DFT (r2SCAN) predicts that ordered CaPbTe1.5S0.5 (space group I4/mmm) has a crystal density of 5.918 g/cm3, an average nearest-neighbor distance of 3.071 angstrom, a length of lattice vector a of 6.360 angstrom, a c of 12.62 angstrom, an average distance between Te and its 6 nearest neighbours of 3.200 angstrom and an average distance between S and its 6 nearest neighbours of 3.095 angstrom.
BLYP predicts that Se substituting for B in Sc2TiRh5B2 (space group P4/mbm) (1 in 8) has an electronic density of states near the Fermi level (within about 0.4 eV) of 0.383 states/eV per atom.
r2SCAN+D3(BJ) predicts that Zn incorporated on the Ga sublattice (ZnGa) (site 1 of 7) in Ga7P2Sb5 (space group Cm) (1 in 21) has an energy of substitution of 0.55 eV.
hybrid DFT (HSE06) predicts that FeGeO3 clinopyroxene (space group C2/c) has a highest spin magnetic moment among all atomic sites of 3.613 μB.
DFT (r2SCAN) predicts that PbZn2CdSSe3 (space group Pmm2) (remark: doubtful: the cell and its end members may not have kept one structure) has an energy of mixing ΔE_mix (reference states: PbCd3SSe3 and PbZn3SSe3, both in space group Pmm2) of 13.64 meV atom⁻¹.
DFT (PBEsol) predicts that neutral interstitial Ac (Ac_i) in AcIrCoO6 (space group P312) (27-atom cell, from the pure elements) has a defect formation energy of -3.43 eV.
DFT (PBEsol) gives Nb incorporated on the Hf sublattice (Nb_Hf) (12-fold site) in Hf6VAs2 (space group P31m) (1 in 18) an electronic density of states near the Fermi level (within about 0.4 eV) of 0.744 states/eV per atom.
LDA (VWN) predicts that Ru6CoAg (space group P4/mmm) has an electronic density of states near the Fermi level (within about 0.4 eV) of 1.317 states/eV per atom.
DFT (PBEsol) predicts that a CrSi(001) slab (space group P4/nmm) (10.3 Å film) has a surface energy σ of 3.87 J/m².
PET-OMat-S (machine-learned potential) gives LaRhNiP2 (space group P4/nmm) a cell volume per atom of 16.1 Å^3/atom.
DFT (r2SCAN) predicts that a neutral Cu-site vacancy (VCu) in Ir2CuAl4 (space group R-3m) (49-atom cell) has an electronic density of states near the Fermi level (within about 0.4 eV) of 0.265 states/eV per atom.
optB86b-vdW gives Zn incorporated on the Al sublattice (ZnAl) (12-fold site) in ScMn4Al8 (space group C2/m) (1 in 16) (remark: doubtful: it includes the strain energy of another functional's geometry) an energy of substitution of 0.63 eV.